First-principles data

the process SnCl<sub>3</sub>(NC<sub>4</sub>H<sub>8</sub>)(g) + e⁻ → SnCl<sub>3</sub>(g) + NC<sub>4</sub>H<sub>8</sub>⁺(g, rearranged) + 2e⁻ (ligand: pyrrolidino) was studied in r2SCAN-D4//ωB97X-D3(BJ) (remark: not checked against measurements), where its thermochemical threshold at 0 K equals 7.54 eV.
the gas-phase ion-pair formation e⁻ + SbBr → Sb⁺ + Br⁻ + e⁻ was studied in PBE0-D3(BJ)//ωB97X-D3(BJ) (remark: not checked against measurements; an atom's spin-orbit lowering may be too small), where its thermochemical threshold at 0 K equals 8.19 eV.
the dipolar dissociation (DD) channel e⁻ + As(SH)<sub>3</sub> → [SH]⁻ + [As(SH)<sub>2</sub>]⁺ + e⁻ (gas phase) was studied in CCSD(T)//ωB97X-D3(BJ) (remark: not checked against measurements), where its thermochemical threshold at 0 K equals 7.60 eV.
the gas-phase ion-pair formation e⁻ + SiEtF → SiF⁻ + C2H5⁺ + e⁻ was studied in CCSD(T)//ωB97X-D3(BJ) (remark: not checked against measurements), where its thermochemical threshold at 0 K equals 10.29 eV.
Within r2SCAN-D4//ωB97X-D3(BJ), the gas-phase dissociative ionization e⁻ + Mo(O)EtCl → MoEtCl⁺ + O + 2 e⁻ (remark: not checked against measurements; a ground state's spin is unsure) is found to have a thermochemical threshold at 0 K of 13.92 eV.
dissociative electron attachment to gas-phase RhCl(NH<sub>2</sub>) forming NH<sub>2</sub>⁻ and RhCl was studied in r2SCAN-D4//ωB97X-D3(BJ) (remark: not checked against measurements; a ground state's spin is unsure), where its thermochemical threshold at 0 K equals 2.06 eV.
the gas-phase dissociative ionization e⁻ + GeCl2(NH2)2 → GeCl2(NH2) + NH2⁺ + 2 e⁻ was studied in B2GP-PLYP-D3(BJ)//ωB97X-D3(BJ) (remark: not checked against measurements), where its thermochemical threshold at 0 K equals 14.70 eV.
Within r2SCAN-D4//ωB97X-D3(BJ), the dipolar dissociation (DD) channel e⁻ + HfF<sub>3</sub>(OH) → F⁻ + [HfF<sub>2</sub>(OH)]⁺ + e⁻ (gas phase) (remark: not checked against measurements) is found to have a thermochemical threshold at 0 K of 11.08 eV.
Within CCSD(T)//ωB97X-D3(BJ), the negative-ion formation pathway Mg(NH<sub>2</sub>) + e⁻ → NH<sub>2</sub>⁻ + Mg in the gas phase (remark: not checked against measurements) is found to have a thermochemical threshold at 0 K of 1.21 eV.
Within CCSD(T)//ωB97X-D3(BJ), the gas-phase dissociative electron attachment e⁻ + BEt3 → BEt2⁻ + C2H5 (remark: not checked against measurements) is found to have a thermochemical threshold at 0 K of 3.89 eV.
Within CCSD(T)//ωB97X-D3(BJ), the gas-phase dissociative electron attachment e⁻ + GaMe(OMe)2 → GaMe(OMe) + OCH3⁻ (remark: not checked against measurements) is found to have a thermochemical threshold at 0 K of 2.47 eV.
Within B2GP-PLYP-D3(BJ)//ωB97X-D3(BJ), the gas-phase ion-pair formation e⁻ + SbH2(tBu) → SbH(tBu)⁺ (rearranged) + H⁻ + e⁻ (remark: not checked against measurements) is found to have a thermochemical threshold at 0 K of 9.75 eV.
Within PBE0-D3(BJ)//ωB97X-D3(BJ), the dissociative attachment of a free electron to BOI (gas phase, products BO⁻ and I) (remark: not checked against measurements) is found to have a thermochemical threshold at 0 K of 1.25 eV.
Within PBE0-D3(BJ)//ωB97X-D3(BJ), the gas-phase dissociative ionization e⁻ + tBuSH → StBu + H⁺ + 2 e⁻ (parent molecule: tert-butanethiol) (remark: not checked against measurements) is found to have a thermochemical threshold at 0 K of 17.24 eV.
the gas-phase dissociative ionization e⁻ + Si(CH2SiMe3)F3 → SiF3⁺ + CH2SiMe3 + 2 e⁻ was studied in ωB97M-V//ωB97X-D3(BJ) (remark: not checked against measurements), where its thermochemical threshold at 0 K equals 13.50 eV.
Within CCSD(T)//ωB97X-D3(BJ), the gas-phase dissociative ionization e⁻ + TiI3 → TiI2⁺ + I + 2 e⁻ (remark: not checked against measurements; some of this molecule's thresholds have a large triples correction; includes a large, rough spin-orbit shift) is found to have a thermochemical threshold at 0 K of 10.72 eV.
the gas-phase ion-pair formation e⁻ + Ge(hmds) → Ge⁻ + hmds⁺ (rearranged) + e⁻ (hmds: bis(trimethylsilyl)amido) was studied in ωB97M-V//ωB97X-D3(BJ) (remark: not checked against measurements), where its thermochemical threshold at 0 K equals 8.14 eV.
the gas-phase ion-pair formation e⁻ + SiMe2(vinyl) → SiMe2⁺ + C2H3⁻ + e⁻ was studied in ωB97M-V//ωB97X-D3(BJ) (remark: not checked against measurements), where its thermochemical threshold at 0 K equals 10.04 eV.
the gas-phase dissociative ionization e⁻ + WCl3Br2 → WCl3Br⁺ + Br + 2 e⁻ was studied in r2SCAN-D4//ωB97X-D3(BJ) (remark: not checked against measurements), where its thermochemical threshold at 0 K equals 10.15 eV.
Within PBE0-D3(BJ)//ωB97X-D3(BJ), gas-phase NH<sub>3</sub>⁺ formation via e⁻ + AuCl(NH<sub>3</sub>) → AuCl + NH<sub>3</sub>⁺ + 2e⁻ (remark: not checked against measurements) is found to have a thermochemical threshold at 0 K of 12.00 eV.
Within B2GP-PLYP-D3(BJ)//ωB97X-D3(BJ), the gas-phase dissociative ionization e⁻ + SnCl3(OEt) → SnCl3⁺ + OEt + 2 e⁻ (remark: not checked against measurements; a structure keeps a stray imaginary mode) is found to have a thermochemical threshold at 0 K of 11.79 eV.
the gas-phase dissociative electron attachment e⁻ + TiCp(OMe)2 → Ti(OMe)2 + Cp⁻ was studied in B2GP-PLYP-D3(BJ)//ωB97X-D3(BJ) (remark: not checked against measurements), where its thermochemical threshold at 0 K equals 2.25 eV.
the gas-phase dissociative electron attachment e⁻ + InMe(hfac) → InMe⁻ + hfac (hfac: hexafluoroacetylacetonato) was studied in ωB97M-V//ωB97X-D3(BJ) (remark: not checked against measurements), where its thermochemical threshold at 0 K equals 2.60 eV.
the gas-phase electron-impact dissociative ionization BH<sub>2</sub>Br + e⁻ → Br⁺ + BH<sub>2</sub> + 2e⁻ was studied in r2SCAN-D4//ωB97X-D3(BJ) (remark: not checked against measurements), where its thermochemical threshold at 0 K equals 16.31 eV.